non-polar orthorhombic (Pbcn) HfO2 with Ce on 6.25% of the cation sites, clamped to the polar phase's (001) plane at -3% biaxial strain, in its own lowest orientation, one quasi-random Hf30Ce2O64 cell; DFT-LDA (remark: not checked against measurements); energy relative to the polar Pca21 film 55.4 meV per formula unit
monoclinic (P21/c) ZrO2 with Ti on 6.25% of the cation sites, clamped to the polar phase's (001) plane at -1% biaxial strain, in its own lowest orientation, one quasi-random Zr30Ti2O64 cell; DFT (PBEsol) (remark: not checked against measurements); energy relative to the polar Pca21 film -47.9 meV per formula unit
polar Pca2₁ HfO2 containing Ca on 3.12% of cation sites together with compensating O-site vacancies on 1.56% of O sites, lattice-matched to the polar phase's (111) plane under +1% biaxial strain, own minimum-energy orientation, cation disorder from a single Hf31CaO63 SQS; r²SCAN+rVV10 (remark: not checked against measurements); energy relative to the polar Pca21 film 0.0 meV per formula unit
polar Pca2₁ ZrO2 containing Al on 6.25% of cation sites together with compensating O-site vacancies on 1.56% of O sites, lattice-matched to the polar phase's (111) plane under +2% biaxial strain, own minimum-energy orientation, cation disorder from a single Zr30Al2O63 SQS; DFT (PBEsol) (remark: not checked against measurements; the polar phase is strongly distorted; the best-oriented polar phase is strongly distorted); energy relative to the polar Pca21 film 0.0 meV per formula unit
polar Pca2₁ HfO2 containing Mg on 3.12% of cation sites together with compensating O-site vacancies on 1.56% of O sites, lattice-matched to the polar phase's (111) plane under +3% biaxial strain, own minimum-energy orientation, cation disorder from a single Hf31MgO63 SQS; DFT (PBEsol) (remark: not checked against measurements); energy relative to the polar Pca21 film 0.0 meV per formula unit
polar orthorhombic (Pca21) Hf0.5Zr0.5O2, lattice-matched to the polar phase's (001) plane under +3% biaxial strain, own minimum-energy orientation, cation disorder from a single Hf16Zr16O64 SQS; r2SCAN meta-GGA (remark: not checked against measurements); energy relative to the polar Pca21 film -21.7 meV per formula unit
tetragonal (P42/nmc) ZrO2 with Sc on 6.25% of the cation sites and compensating vacancies on 1.56% of the O sites, clamped to the polar phase's (001) plane at 0% biaxial strain, in its own lowest orientation, one quasi-random Zr30Sc2O63 cell; r2SCAN meta-GGA (remark: the same calculation in r2SCAN+rVV10 missed its lab check); energy relative to the polar Pca21 film 22.1 meV per formula unit
polar Pca2₁ Hf0.5Zr0.5O2 containing La on 6.25% of cation sites together with compensating O-site vacancies on 1.56% of O sites, lattice-matched to the polar phase's (111) plane under +2% biaxial strain, own minimum-energy orientation, cation disorder from a single Hf15Zr15La2O63 SQS; HSE06 on r²SCAN+rVV10 geometries (remark: not checked against measurements); energy relative to the polar Pca21 film 0.0 meV per formula unit
antipolar orthorhombic Pbca Hf0.5Zr0.5O2 with a scandium cation fraction of 6.25% and a compensating oxygen-vacancy concentration of 1.56% of O sites, lattice-matched to the polar phase's (001) plane under +2% biaxial strain, own minimum-energy orientation, cation disorder from a single Hf15Zr15Sc2O63 SQS; r²SCAN+rVV10 (remark: not checked against measurements); energy relative to the polar Pca21 film -23.9 meV per formula unit
antipolar orthorhombic (Pbca) Hf0.5Zr0.5O2 with Ce on 6.25% of the cation sites, clamped to the polar phase's (111) plane at +1% biaxial strain, in its own lowest orientation, one quasi-random Hf15Zr15Ce2O64 cell; r2SCAN meta-GGA (remark: not checked against measurements); energy relative to the polar Pca21 film -5.8 meV per formula unit
antipolar orthorhombic Pbca Hf0.5Zr0.5O2 with a magnesium cation fraction of 3.12% and a compensating oxygen-vacancy concentration of 1.56% of O sites, lattice-matched to the polar phase's (001) plane under +2% biaxial strain, own minimum-energy orientation, cation disorder from a single Zr16Hf15MgO63 SQS; DFT (PBEsol) (remark: not checked against measurements); energy relative to the polar Pca21 film -20.8 meV per formula unit
t-phase HfO2 (space group P42/nmc) with 6.25 cation% Ti, lattice-matched to the polar phase's (001) plane under -3% biaxial strain, own minimum-energy orientation, cation disorder from a single Hf30Ti2O64 SQS; r2SCAN meta-GGA (remark: the same calculation in r2SCAN+rVV10 missed its lab check; the tetragonal cell is distorted, and is tetragonal only on average); energy relative to the polar Pca21 film 20.6 meV per formula unit
polar orthorhombic (Pca21) Hf0.5Zr0.5O2 with Ga on 6.25% of the cation sites and compensating vacancies on 1.56% of the O sites, clamped to the polar phase's (001) plane at 0% biaxial strain, in its own lowest orientation, one quasi-random Hf15Zr15Ga2O63 cell; r2SCAN meta-GGA (remark: not checked against measurements); energy relative to the polar Pca21 film 0.0 meV per formula unit
monoclinic P21/c HfO2 with 3.12% cation-site Ba doping and 1.56% of O sites vacant for charge compensation, lattice-matched to the polar phase's (001) plane under +2% biaxial strain, own minimum-energy orientation, cation disorder from a single Hf31BaO63 SQS; DFT-LDA (remark: not checked against measurements); energy relative to the polar Pca21 film -59.4 meV per formula unit
polar orthorhombic (Pca21) ZrO2 with Si on 6.25% of the cation sites, lattice-matched to the polar phase's (001) plane under -3% biaxial strain, own minimum-energy orientation, cation disorder from a single Zr30Si2O64 SQS; HSE06 on r²SCAN+rVV10 geometries (remark: not checked against measurements); energy relative to the polar Pca21 film -37.5 meV per formula unit
tetragonal (P42/nmc) ZrO2, clamped to the polar phase's (001) plane at -3% biaxial strain, in its own lowest orientation; HSE06 on r²SCAN+rVV10 geometries (remark: the same calculation in r2SCAN+rVV10 missed its lab check); energy relative to the polar Pca21 film -6.6 meV per formula unit
Si-substituted Pbca HfO2 (antipolar orthorhombic), Si/(all cations) = 6.25%, lattice-matched to the polar phase's (111) plane under -1% biaxial strain, own minimum-energy orientation, cation disorder from a single Hf30Si2O64 SQS; HSE06 on r²SCAN+rVV10 geometries (remark: not checked against measurements); energy relative to the polar Pca21 film 20.9 meV per formula unit
polar orthorhombic (Pca21) ZrO2 with Ce on 6.25% of the cation sites, clamped to the polar phase's (111) plane at +3% biaxial strain, in its own lowest orientation, one quasi-random Zr30Ce2O64 cell; r²SCAN+rVV10 (remark: not checked against measurements); energy relative to the polar Pca21 film 0.0 meV per formula unit
t-ZrO2:Y (P42/nmc) with 6.25% Y on the cation sublattice and 1.56% charge-compensating V_O on the O sublattice, lattice-matched to the polar phase's (001) plane under 0% biaxial strain, own minimum-energy orientation, cation disorder from a single Zr30Y2O63 SQS; r2SCAN meta-GGA (remark: the same calculation in r2SCAN+rVV10 missed its lab check); energy relative to the polar Pca21 film 12.5 meV per formula unit
antipolar orthorhombic (Pbca) Hf0.5Zr0.5O2 with Ge on 6.25% of the cation sites, clamped to the polar phase's (001) plane at -2% biaxial strain, in its own lowest orientation, one quasi-random Hf15Zr15Ge2O64 cell; r²SCAN+rVV10 (remark: not checked against measurements); energy relative to the polar Pca21 film -12.4 meV per formula unit
polar orthorhombic (Pca21) Hf0.5Zr0.5O2 with Y on 6.25% of the cation sites and compensating vacancies on 1.56% of the O sites, clamped to the polar phase's (001) plane at +2% biaxial strain, in its own lowest orientation, one quasi-random Hf15Zr15Y2O63 cell; r2SCAN meta-GGA (remark: not checked against measurements); energy relative to the polar Pca21 film -14.5 meV per formula unit
polar orthorhombic (Pca21) HfO2, in-plane lattice fixed to the polar phase's (011) plane at 0% biaxial strain, most stable orientation of this phase; r²SCAN+rVV10 (remark: not checked against measurements); energy relative to the polar Pca21 film 0.0 meV per formula unit
monoclinic (P21/c) ZrO2 with Ge on 6.25% of the cation sites, clamped to the polar phase's (111) plane at +2% biaxial strain, in its own lowest orientation, one quasi-random Zr30Ge2O64 cell; DFT (PBEsol) (remark: not checked against measurements; the polar phase is strongly distorted); energy relative to the polar Pca21 film -3.3 meV per formula unit
antipolar orthorhombic Pbca HfO2 with a strontium cation fraction of 3.12% and a compensating oxygen-vacancy concentration of 1.56% of O sites, lattice-matched to the polar phase's (001) plane under 0% biaxial strain, own minimum-energy orientation, cation disorder from a single Hf31SrO63 SQS; DFT (PBEsol) (remark: not checked against measurements); energy relative to the polar Pca21 film -15.1 meV per formula unit